Computed values

Compound; Theory; Calculated E_gap [eV]
beta-Co2P2O7; HSE06; 4.45